Formula & Symmetry & Functional & Optical birefringence from the HSE06 hybrid functional & Refractive index from the HSE06 hybrid functional \\
\hline
KTaB$_{2}$O$_{6}$ & No. 148 & HSE06, on the structure from r2SCAN, of the electrons alone, at long wavelengths & 0.237 & 1.739 \\
LaBeO$_{4}$B & No. 14 & HSE06, on the structure from r2SCAN, of the electrons alone, at long wavelengths & 0.059 & 1.733 \\
Ga$_{2}$CaCl$_{6}$ & No. 148 & HSE06, on the structure from r2SCAN+rVV10, of the electrons alone, at long wavelengths & 0.033 & 1.682 \\
AgC$_{2}$O$_{2}$ & No. 12 & HSE06, on the structure from r2SCAN, of the electrons alone, at long wavelengths & 0.442 & 1.958 \\
GaBiO$_{3}$ & No. 161 & HSE06, on the structure from r2SCAN, of the electrons alone, at long wavelengths & 0.054 & 2.290 \\
SrGeN$_{2}$ & No. 166 & HSE06, on the structure from r2SCAN+rVV10, of the electrons alone, at long wavelengths & 0.142 & 2.649 \\
RbC2O2 & C2/m & HSE06, on the structure from r2SCAN, of the electrons alone, at long wavelengths & 0.302 & 1.603 \\
Ca(SCN)2 & C2/m & HSE06, on the structure from r2SCAN, of the electrons alone, at long wavelengths & 0.521 & 1.818 \\
LiBeAs & P4/nmm & HSE06, on the structure from r2SCAN, of the electrons alone, at long wavelengths & 0.312 & 2.855 \\
MoTiB$_{2}$O$_{8}$ & No. 119 & HSE06, on the structure from r2SCAN, of the electrons alone, at long wavelengths & 0.016 & 2.463 \\
NaTaB$_{2}$O$_{6}$ & No. 163 & HSE06, on the structure from r2SCAN, of the electrons alone, at long wavelengths & 0.238 & 1.764 \\